DFT results

* aluminum nitride AlN (P6_3mc), ordered alloy with Zn substituting for 1 of 8 Al atoms, wurtzite phase, neutral Al7ZnN8 cell with P3m1 symmetry, sheared on the (10-10) plane in the [-12-10] direction, all other stresses relaxed to zero: RPBE (remark: the magnetic moment jumps along the path) true shear stress τ at γ = 21% 15.0 GPa, true shear stress τ at γ = 24.5% 15.4 GPa, true shear stress τ at γ = 26.2% 15.2 GPa, true shear stress τ at γ = 28% 14.1 GPa